First-principles data

## Al2O3 (amorphous, 7.2 surface OH per nm²), Cl atom (bonded to Ta) of intact adsorbed TaCl5, surface concentration Γ = 0.90 nm⁻²
r²SCAN+rVV10 results
remark: one small patch, and a learned potential made the glass; the surface is metastable, as it has a lower form; a bond of the surface opens
Cl–Ta bond length: 2.37 Å
z − z(top heavy atom of the adsorbate-free surface): 1.9 Å

## clean (110) surface of molybdenum, Cl atom (in Cl4Ta; bonded to Ta, and to Mo of the surface; one of 2 alike) of the adsorbed product of the step TaCl5 → TaCl4* + Cl*, surface concentration Γ = 0.89 nm⁻²
r²SCAN+rVV10 results
remark: the product may have lower forms
Cl–Ta bond length: 2.42 Å
d(Cl–Mo_surf): 2.60 Å
z − z(top heavy atom of the adsorbate-free surface): 2.7 Å

## InGaZnO4 (amorphous, 6.9 surface OH per nm²), Cl atom (bonded to Ta, and to Zn of the surface) of intact adsorbed TaCl5, surface concentration Γ = 0.86 nm⁻²
r²SCAN+rVV10 results
remark: one small patch, and a learned potential made the glass; the surface is metastable, as it has a lower form; at best metastable, as a reacted form is lower; a bond of the surface opens
Cl–Ta bond length: 2.63 Å
d(Cl–Zn_surf): 2.31 Å
z − z(top heavy atom of the adsorbate-free surface): 0.5 Å